Within r2SCAN meta-GGA, the (110) surface of LiLaPd2 (Pmmn) is found to have a surface energy of 0.93 J/m2.